Simulation summary

## ordered Mg0.25Zn0.75Pt in I4/mmm, ε_biax = +2.4% in the (100) plane
SOGGA results
density of states within about 0.2 eV of the Fermi energy: 0.236 states/eV per atom
energy difference ΔE with respect to the unstrained lattice: 10.89 meV/atom
mean in-plane stress (negative in compression): 4.817 GPa

## BaO6Rh2Sr in P3m1, +3.6% (0001) biaxial strain, out-of-plane dimension fixed
vdW-DF-C09 results
density of states within about 0.2 eV of the Fermi energy: 0.612 states/eV per atom